First-principles data

With RPBE//r2SCAN+rVV10, we obtain for O-covered Al(111) at a coverage of 29.0 O atoms/nm², starting from the clean surface (0.83 nm^2 surface supercell) (remark: a rebuilt layer, which a real surface needn't reach; r2SCAN+rVV10 missed its lab check on level shifts) a work function of 2.81 eV and a modification-induced work function change, ΔΦ of -1.21 eV.